{"formula": "the gas-phase dissociative electron attachment e⁻ + LaCl3(C2H4) → LaCl2(C2H4) + Cl⁻", "xc": "PBE0-D3(BJ)//ωB97X-D3(BJ)", "remark": "not checked against measurements", "thermodynamic threshold (T = 0 K) [eV]": 1.07}
{"formula": "gas-phase dissociative ionization e⁻ + Et2S → CH3CH2SCH2 + CH3⁺ + 2 e⁻", "case": "parent molecule: diethyl sulfide", "xc": "B2GP-PLYP-D3(BJ)//ωB97X-D3(BJ)", "remark": "not checked against measurements", "thermodynamic threshold (T = 0 K) [eV]": 13.13}
{"formula": "gas-phase dissociative ionization e⁻ + SnMe(vinyl) → SnMe⁺ + C2H3 + 2 e⁻", "xc": "r²SCAN-D4//ωB97X-D3(BJ)", "remark": "not checked against measurements", "thermodynamic threshold (T = 0 K) [eV]": 9.44}
{"formula": "gas-phase dissociative ionization e⁻ + Hacnac → CH3C(O)CHC(CH3)NH + CH3⁺ + 2 e⁻", "case": "parent molecule: 4-methylamino-3-penten-2-one", "xc": "r²SCAN-D4//ωB97X-D3(BJ)", "thermodynamic threshold (T = 0 K) [eV]": 13.29}
{"formula": "gas-phase dissociative electron attachment e⁻ + Hthd → thd⁻ + H", "case": "parent molecule: 2,2,6,6-tetramethyl-3,5-heptanedione (enol), thd: the neutral radical of the 2,2,6,6-tetramethyl-3,5-heptanedionato ligand", "xc": "PBE0-D3(BJ)//ωB97X-D3(BJ)", "remark": "not checked against measurements", "thermodynamic threshold (T = 0 K) [eV]": 1.33}
{"formula": "electron-impact fragmentation of AsClBr gas into the cation AsBr⁺ and the atomic anion Cl⁻", "xc": "PBE0-D3(BJ)//ωB97X-D3(BJ)", "remark": "not checked against measurements", "thermodynamic threshold (T = 0 K) [eV]": 8.44}
{"formula": "the gas-phase ion-pair formation e⁻ + GeOBr2 → GeBr2⁺ + O⁻ + e⁻", "xc": "r²SCAN-D4//ωB97X-D3(BJ)", "remark": "not checked against measurements", "thermodynamic threshold (T = 0 K) [eV]": 11.54}
{"formula": "gas-phase negative ion formation via e⁻ + LaCl2Br → LaCl2 + Br⁻", "xc": "r²SCAN-D4//ωB97X-D3(BJ)", "remark": "not checked against measurements", "thermodynamic threshold (T = 0 K) [eV]": 1.33}
{"formula": "reaction InBr3(thf)(g) + e⁻ → InBr3⁻(g) + THF(g)", "case": "thf: tetrahydrofuran", "xc": "B2GP-PLYP-D3(BJ)//ωB97X-D3(BJ)", "remark": "not checked against measurements", "thermodynamic threshold (T = 0 K) [eV]": -1.25}
{"formula": "gas-phase dissociative electron attachment e⁻ + HiPr-amd → CH3CHNC(CH3)NHCH(CH3)2 + CH3⁻", "case": "parent molecule: N,N'-diisopropylacetamidine", "xc": "ωB97M-V//ωB97X-D3(BJ)", "remark": "not checked against measurements", "thermodynamic threshold (T = 0 K) [eV]": 3.13}
{"formula": "gas-phase dissociative ionization e⁻ + SiMe3(NHtBu) → SiMe2(NHtBu)⁺ + CH3 + 2 e⁻", "xc": "r²SCAN-D4//ωB97X-D3(BJ)", "remark": "not checked against measurements", "thermodynamic threshold (T = 0 K) [eV]": 9.03}
{"formula": "the gas-phase dissociative electron attachment e⁻ + CrOCl3 → CrOCl2⁻ + Cl", "xc": "PBE0-D3(BJ)//ωB97X-D3(BJ)", "remark": "not checked against measurements", "thermodynamic threshold (T = 0 K) [eV]": -0.75}
{"formula": "gas-phase dipolar dissociation e⁻ + SI → S⁺ + I⁻ + e⁻", "xc": "r²SCAN-D4//ωB97X-D3(BJ)", "remark": "not checked against measurements", "thermodynamic threshold (T = 0 K) [eV]": 9.74}
{"formula": "polar dissociation of an isolated AsH(SiH3) molecule by electron impact to isomerized As(SiH3)⁺ and H⁻", "xc": "ωB97M-V//ωB97X-D3(BJ)", "remark": "not checked against measurements", "thermodynamic threshold (T = 0 K) [eV]": 10.38}
{"formula": "gas-phase dissociative ionization e⁻ + c-C3F6 → C3F5⁺ (SMILES F[C]1C(F)(F)C1(F)F) (rearranged) + F + 2 e⁻", "case": "parent molecule: hexafluorocyclopropane", "xc": "r²SCAN-D4//ωB97X-D3(BJ)", "thermodynamic threshold (T = 0 K) [eV]": 11.29}
{"formula": "gas-phase ion-pair formation e⁻ + HfCl(OEt) → HfCl⁺ + OEt⁻ + e⁻", "xc": "r²SCAN-D4//ωB97X-D3(BJ)", "remark": "not checked against measurements; the spin-orbit correction may lower a closed shell slightly too much", "thermodynamic threshold (T = 0 K) [eV]": 10.60}
{"formula": "the gas-phase dissociative electron attachment e⁻ + SiCl(OMe)3 → Si(OMe)3 + Cl⁻", "xc": "ωB97M-V//ωB97X-D3(BJ)", "remark": "not checked against measurements", "thermodynamic threshold (T = 0 K) [eV]": 1.68}
{"formula": "gas-phase reaction e + MoCl(CO)5 → Mo(CO)5 + Cl⁺ + 2e", "xc": "B2GP-PLYP-D3(BJ)//ωB97X-D3(BJ)", "remark": "not checked against measurements", "thermodynamic threshold (T = 0 K) [eV]": 15.36}
{"formula": "gas-phase dissociative electron attachment e⁻ + TeMe(SMe) → TeMe⁻ + SMe", "xc": "PBE0-D3(BJ)//ωB97X-D3(BJ)", "remark": "not checked against measurements", "thermodynamic threshold (T = 0 K) [eV]": 0.55}
{"formula": "F-loss channel forming SiBr2I⁻ in DEA to gaseous SiFBr2I", "xc": "CCSD(T)//ωB97X-D3(BJ)", "remark": "not checked against measurements", "thermodynamic threshold (T = 0 K) [eV]": 3.18}
{"formula": "Cl-loss channel forming Mo(O)H⁻ in DEA to gaseous Mo(O)HCl", "xc": "PBE0-D3(BJ)//ωB97X-D3(BJ)", "remark": "not checked against measurements; a ground state's spin is unsure", "thermodynamic threshold (T = 0 K) [eV]": 3.43}
{"formula": "gas-phase DEA channel LaBr2(NH2) + e⁻ → LaBr2 + NH2⁻", "xc": "r²SCAN-D4//ωB97X-D3(BJ)", "remark": "not checked against measurements", "thermodynamic threshold (T = 0 K) [eV]": 3.52}
{"formula": "gas-phase dissociative electron attachment e⁻ + AsH(iPr) → As(iPr)⁻ + H", "xc": "ωB97M-V//ωB97X-D3(BJ)", "remark": "not checked against measurements", "thermodynamic threshold (T = 0 K) [eV]": 2.06}
{"formula": "the gas-phase dissociative ionization e⁻ + InMe(NHtBu) → InMe⁺ + NHtBu + 2 e⁻", "xc": "ωB97M-V//ωB97X-D3(BJ)", "remark": "not checked against measurements", "thermodynamic threshold (T = 0 K) [eV]": 8.78}